Within LDA, an osmium atom occupying an iron lattice site in Mn3Fe2Ge3 [P63/mcm, No. 193] (sublattice concentration 1/8) (remark: doubtful: it includes the strain energy of another functional's geometry) is found to have a substitution energy of 1.0 eV.